Crystal & System & Theory & Remark & Desorption energy of the etch product [eV] \\
\hline
fluorinated (-111) facet of m-HfO2 carrying 18.3 F per square nanometre & reaction Hf(dmae)3* + F* → Hf vacancy + HfF(dmae)3(g) (dmae = 2-dimethylaminoethoxide) at a top Hf atom (originally bonded to 6 F; already out on the surface, 6.3 Å from its lattice site), with surface reconstruction, 1.31 nm² surface cell & ωB97M-V//r2SCAN+rVV10 & not checked against measurements; crowded by its periodic images; the surface has many rebuilt forms, and lower ones may exist; the surface is metastable, as it has a lower form & 3.98 \\